DFT results

According to HSE06 hybrid DFT, hexagonal In3AuAl3Ge2 (#189) (biaxially strained by +2.4% in the (10-10) plane, cell otherwise fixed) (remark: doubtful) has an energy relative to the unstrained cell of 10.64 meV/atom.

At the HSE06 hybrid DFT level, cubic PbSiO4 (#216) shows a calculated band gap of 3.04 eV.

At the HSE06 hybrid DFT level, tetragonal CaLiSeF (#129) shows a calculated band gap of 4.01 eV.

According to r2SCAN meta-GGA, rhombohedral IrPt (#166) has a volume of 14.8 Å³ per atom.

According to r2SCAN meta-GGA, Ta8Co3NiAl12 (R-3m) (at 2.5 GPa) has a density of states within about 0.4 eV of the Fermi level of 0.689 states/eV per atom.

According to SevenNet-0 (machine-learned potential), orthorhombic La2Sc2HfZrPt4 (#21) (remark: doubtful: it relaxed to a cell whose proportions differ from the given one's by over 8%) has a volume of 23.9 Å³ per atom.

According to r2SCAN meta-GGA, tetragonal ZrTiPd2Cu2Al2 (#115) (uniaxial strain ∥ [001]: +2.25%, transverse dimensions constant) has a mean distance to the nearest neighbour of 2.680 Å, a shortest distance from Al to its first shell of neighbours of 2.644 Å and a longest distance from Al to its first shell of neighbours of 3.221 Å.

According to r2SCAN meta-GGA, WRu4 (I4/m) has a density of 13.93 g/cm³, a mean distance to the nearest neighbour of 2.654 Å, a lattice constant a of 6.064 Å, a lattice constant c of 3.814 Å and a mean distance from the Ru site to its 12 nearest neighbours of 2.704 Å.

At the GFN1-xTB (tight binding) level, In4BP5 (I-4m2) shows an elastic constant C44 of 21.87 GPa, a Poisson's ratio (Hill average) of 0.368, a Vickers hardness (empirical estimate) of 3.394 GPa, a longitudinal speed of sound in a polycrystal of 4.941 km/s, a transverse speed of sound in a polycrystal of 2.255 km/s and an elastic Debye temperature of 264.2 K.

According to DFT (PBEsol), CoAgNi4Al8 (P2/m) has a volume of 13.4 Å³ per atom.

At the r2SCAN+SOC level, AuBe5-type UNi5 (under biaxial strain of +1% in the (001) plane) shows a volume of 12.6 Å³ per atom.

At the DFT (PBEsol) level, monoclinic InSbTe2 (#12) shows a volume of 36.3 Å³ per atom.

According to HSE12s, hexagonal ZrCuSi (#194) has a bulk modulus of 147 GPa.

According to HSE06+BSE, orthorhombic PbCO3 (#59) (8 GPa) has a binding energy of the lowest direct exciton of 0.719 eV and a refractive index at 589 nm with excitons of 2.309. Experiment gives PbCO3 (cerussite, Pnma) at ambient pressure a refractive index of 2.08 (at 589 nm, single listed value).

At the DD-r2SCANH level, ScGaCl6 (C2) shows an onset of strong absorption (10 per μm) of 6.456 eV, a reflectance at 589 nm of 7.928 %, a refractive index at 589 nm of 1.784, an extinction coefficient at 589 nm of 0.000, a refractive index at 193 nm of 2.382 and an extinction coefficient at 193 nm of 0.100.

According to WC, trigonal NaTiS2 (#164) (remark: doubtful: it includes the strain energy of another functional's geometry) has a formation energy of -1.42 eV per atom.